First-principles data

## an O vacancy with added H near the interface of amorphous HfO2 on amorphous Al2O3, 1.9 Å into the amorphous Al2O3 from interface 1
HISS results
remark: one site in one model; a metastable level in HSE06; the passivant doesn't stay bonded at the defect; the same calculation in HSE06 missed its lab check
transition level above valence band of amorphous HfO2 (+3/+2): 5.36 eV
transition level above valence band of amorphous HfO2 (+2/+1): 1.67 eV

## an O vacancy with added NH near the interface of amorphous HfO2 on amorphous SiO2, 0.3 Å into the amorphous HfO2 from interface 1
HISS results
remark: one site in one model; the same calculation in HSE06 missed its lab check
transition level above valence band of amorphous HfO2 (+2/0): 1.56 eV

## N-on-O substitutional defect near the amorphous HfO2/amorphous InGaZn4O7 heterointerface, 6.5 Å from interface 2 in a-InGaZn4O7, coordinated by 1 Ga, 1 In and 2 Zn
DFT-HSE06 results
remark: one site in one model; a metastable level; the glass itself may hold the carrier; includes a wider rearrangement of the stack; not converged with the cell's size; this method missed its lab check
transition level above valence band of amorphous HfO2 (+1/0): 1.70 eV
transition level below conduction band of amorphous HfO2 (+1/0): 3.86 eV